Calculations on the L10 NiFe(110) surface (P4/mmm) (7.1 Å film) with PBEsol (remark: doubtful: the k-mesh, or the interpolation on it, may be too coarse) yield a DOS within ~0.2 eV of EF of 1.098 states/eV per atom and a spin polarization P close to the Fermi level of -70.07 %.

Calculations on a substitutional Sb impurity at the Zn site in Mg2ZnO3 (P-3m1) (1 in 6) with r2SCAN+D3(BJ)-ATM (remark: doubtful: it includes the strain energy of another functional's geometry) yield a substitution energy E_sub of 4.2 eV.

Calculations on a neutral native Si interstitial in ZrTiSi2 (Pmn2_1) (32-atom cell, from the pure elements) with PBE yield a ΔEf of 3.5 eV.

With PBEsol, we obtain for CoPtSi2 (Pmc2_1) a formation energy from the elements of -0.7 eV per atom.